Simulation summary

| Formula | Space group | Functional | Net magnetic moment [μB/atom] |
|---|---|---|---|
| UHg2 | P6/mmm | LDA | 1.0 |